{"formula": "a free-standing (111) film of 6 cation layers cut from monoclinic (P21/c) HfO2", "case": "bare, doped with 1 La for Hf and 1 interstitial H per 49 Å² cell, dopants in the outermost cation layer", "xc": "PBEsol on r2SCAN+rVV10 geometries", "remark": "the same calculation in r2SCAN+rVV10 missed its lab check", "ΔE_seg referenced to the film's central layers (negative if exothermic) [eV per La]": -2.622}
{"formula": "free-standing α-Al₂O₃(011̄2) slab (corundum, R3̄c) with 8 cation layers", "case": "indexed on a 4.8 × 4.8 × 13.0 Å cell, 2×2 cell, bare, doped with 1 La for Al per 97 Å² cell, dopants in the second cation layer", "xc": "r2SCAN+rVV10", "remark": "this method missed its lab check", "ΔE_seg referenced to the film's central layers (negative if exothermic) [eV per La]": -1.056}
{"formula": "freestanding anatase (I41/amd) TiO₂ (101) slab with 6 cation layers", "case": "2×1 cell, bare, doped with 1 La for Ti and 1 F for O per 39 Å² cell, dopants in the second cation layer", "xc": "one-shot HSE06 on r2SCAN+rVV10 orbitals and geometries", "remark": "the same calculation in r2SCAN+rVV10 missed its lab check", "ΔE_seg referenced to the film's central layers (negative if exothermic) [eV per La]": -0.208}